First-principles data

LAK ΔSCF on r2SCAN geometries predicts that an O atom (neighbours Ga at 1.78 Å (which has 4 O), Ga at 1.79 Å (4 O); 3.39 Å from the defect) at interstitial H (charge -1; as H on metal; nearest metals Zn at 1.6 Å, Zn at 1.8 Å, In at 2.7 Å, Zn at 3.2 Å and Zn at 3.6 Å) in amorphous InGaZnO4 (cooled at 270 K/ps) (remark: not checked against measurements; a learned potential made the glass; the structure isn't a minimum in HSE06; usually not the lowest form at this charge; without the cell's charged background, about 0.2 eV higher per unit of positive charge) has a core-level O 1s binding-energy shift (relative to its element's mean in the defect-free film) of -0.48 eV. rev-vdW-DF2 predicts that the band of the bend of OH bonded to Si (the 3rd highest in wavenumber of 3 such; one mode per cell) at the reacting site after the step O-H* + SiMe2(NMe2)2 → O-SiMe(NMe2)2* + CH4 on α-cristobalite SiO2(101) with a single-silanol density of 4.9 nm⁻² (1.6 nm² cell) (remark: not checked against measurements; the product may have lower forms; less sure, as it couples to atoms that were held) has an infrared intensity (per cell, field normal to the surface) of 30 km/mol.